Calculated properties

When WO3 in P3 is calculated with r²SCAN, the D_calc is 6.99 g cm⁻³, the energy relative to competing phases is 23 meV per atom and the E_coh per atom is 6.41 eV atom⁻¹. Experimentally, WO3 (P21/c) has a density of 7.16 g/cm³ and a cohesive energy of 2439.8 kJ/mol (atomisation enthalpy at 298 K). When NbO2 in P21/c is calculated with optB86b-vdW, the D_calc is 5.84 g cm⁻³, the energy relative to competing phases is 15 meV per atom and the N(E_F) is 0.45 per eV per atom. In the lab, NbO2 (I41/a) shows a density of 5.9 g/cm³ (X-ray). We ran r²SCAN on BaGa2La2O8Pb in P2/m and found that its D_calc is 7.55 g cm⁻³, its energy relative to competing phases is 114 meV per atom and its E_coh per atom is 5.56 eV atom⁻¹. We ran r²SCAN on BeCo2Fe in Fm-3m and found that its D_calc is 7.55 g cm⁻³, its energy relative to competing phases is 54 meV per atom, its E_coh per atom is 4.63 eV atom⁻¹ and its N(E_F) is 0.63 per eV per atom. We ran r²SCAN on BBe2CuS4 in Pmn21 and found that its D_calc is 3.20 g cm⁻³, its energy relative to competing phases is 4 meV per atom and its E_coh per atom is 4.50 eV atom⁻¹. We ran r²SCAN on Li2TeO4 in P4122 and found that its D_calc is 4.51 g cm⁻³, its energy relative to competing phases is -51 meV per atom and its E_coh per atom is 4.08 eV atom⁻¹. In experiments on Li2TeO4 (P4122), the density is 4.48 g/cm³ (tetragonal, distorted inverse spinel, measured density). We ran r²SCAN on InN in P42/mnm and found that its D_calc is 6.55 g cm⁻³, its energy relative to competing phases is 47 meV per atom and its E_coh per atom is 3.64 eV atom⁻¹. Experiment gives InN (P63mc) a cohesive energy of 3.86 eV per atom (heats of formation). Experiment gives InN (wurtzite, P63mc) a density of 6810 kg/m³, or 6.81 g/cm³ (300 K). When CaFeMgO6Pr in P21 is calculated with r²SCAN, the D_calc is 5.34 g cm⁻³ and the energy relative to competing phases is -47 meV per atom. We ran r²SCAN on B2CNbV in R3m and found that its D_calc is 6.40 g cm⁻³, its E_coh per atom is 6.86 eV atom⁻¹ and its N(E_F) is 0.423 per eV per atom. When RuSe in P63/mmc is calculated with r²SCAN, the D_calc is 9.07 g cm⁻³, the energy relative to competing phases is 369 meV per atom, the E_coh per atom is 4.44 eV atom⁻¹ and the N(E_F) is 0.66 per eV per atom. We ran r²SCAN on Ba2H6Os in Fm-3m and found that its D_calc is 5.98 g cm⁻³, its energy relative to competing phases is -155 meV per atom and its E_coh per atom is 3.56 eV atom⁻¹. We ran r2SCAN+U on BaCu2O4 in Fmmm and found that its D_calc is 4.98 g cm⁻³ and its energy relative to competing phases is 5 meV per atom. We ran r²SCAN on F32V15 in P-1 and found that its D_calc is 4.28 g cm⁻³, its energy relative to competing phases is 23 meV per atom and its E_coh per atom is 5.15 eV atom⁻¹. When LaAsO in Cmcm is calculated with DFT-LDA, the D_calc is 6.72 g cm⁻³, the energy relative to competing phases is -15 meV per atom and the N(E_F) is 0.15 per eV per atom. When B6HfSc2 in R-3m is calculated with r²SCAN, the D_calc is 6.17 g cm⁻³, the E_coh per atom is 6.69 eV atom⁻¹ and the N(E_F) is 0.229 per eV per atom. We ran r²SCAN on Ga4Mg2Zn in I4/mmm and found that its D_calc is 5.10 g cm⁻³, its energy relative to competing phases is 22 meV per atom, its E_coh per atom is 2.44 eV atom⁻¹ and its N(E_F) is 0.39 per eV per atom. We ran r2SCAN+U on NbO2Ti in R-3m and found that its D_calc is 6.04 g cm⁻³, its energy relative to competing phases is 112 meV per atom and its N(E_F) is 0.17 per eV per atom. When Au4Cd3Zn in Pmma is calculated with r²SCAN, the D_calc is 13.71 g cm⁻³, the energy relative to competing phases is 3 meV per atom, the E_coh per atom is 2.51 eV atom⁻¹ and the N(E_F) is 0.24 per eV per atom. When La3N3Zn2 in I4/mmm is calculated with r²SCAN, the D_calc is 6.81 g cm⁻³, the energy relative to competing phases is 30 meV per atom, the E_coh per atom is 4.77 eV atom⁻¹ and the N(E_F) is 0.23 per eV per atom. We ran r²SCAN on Fe6HfSb5Ta4 in I-4 and found that its D_calc is 11.46 g cm⁻³, its energy relative to competing phases is 86 meV per atom and its E_coh per atom is 5.07 eV atom⁻¹. We ran r2SCAN+U on BeCrO4 in I-4 and found that its D_calc is 2.33 g cm⁻³ and its energy relative to competing phases is 20 meV per atom. When chalcopyrite BCuS2 is calculated with r²SCAN, the D_calc is 4.09 g cm⁻³, the energy relative to competing phases is -16 meV per atom and the E_coh per atom is 4.44 eV atom⁻¹. We ran r2SCAN+rVV10 on KNaGa2BiSb7 in Pmn21 and found that its D_calc is 5.52 g cm⁻³, its energy relative to competing phases is 18 meV per atom and its E_coh per atom is 2.76 eV atom⁻¹. When LiCrTe2 in P-6m2 is calculated with r²SCAN, the D_calc is 5.38 g cm⁻³, the energy relative to competing phases is 223 meV per atom and the E_coh per atom is 2.93 eV atom⁻¹. We ran r2SCAN+rVV10 on P4Se3 in R3m and found that its D_calc is 3.25 g cm⁻³, its energy relative to competing phases is 26 meV per atom and its E_coh per atom is 3.23 eV atom⁻¹. When GeSiTe2 in R3m is calculated with r²SCAN, the D_calc is 5.51 g cm⁻³, the energy relative to competing phases is 215 meV per atom and the E_coh per atom is 3.15 eV atom⁻¹. When Cs2NiTe2 in Cmmm is calculated with r2SCAN+rVV10, the D_calc is 5.48 g cm⁻³, the energy relative to competing phases is 34 meV per atom and the E_coh per atom is 3.14 eV atom⁻¹. We ran r²SCAN on La3MnO7 in Cmcm and found that its D_calc is 6.35 g cm⁻³, its energy relative to competing phases is 86 meV per atom, its E_coh per atom is 6.24 eV atom⁻¹ and its N(E_F) is 0.36 per eV per atom. When CdMg11O12 in P-3m1 is calculated with HSE, the D_calc is 4.13 g cm⁻³ and the energy relative to competing phases is 19 meV per atom. When BiITe in Pmmn is calculated with rev-vdW-DF2, the D_calc is 6.59 g cm⁻³ and the energy relative to competing phases is 66 meV per atom. In the lab, BiITe (P3m1) shows a density of 6.91 g/cm³ (experimental density). We ran r²SCAN on Hf6Li2MgN12Zr3 in P-3m1 and found that its D_calc is 9.53 g cm⁻³, its energy relative to competing phases is 17 meV per atom, its E_coh per atom is 6.71 eV atom⁻¹ and its N(E_F) is 0.13 per eV per atom. When LiLaAl4Si4 in P-3m1 is calculated with r²SCAN, the D_calc is 2.97 g cm⁻³, the energy relative to competing phases is 45 meV per atom, the E_coh per atom is 4.12 eV atom⁻¹ and the N(E_F) is 0.18 per eV per atom.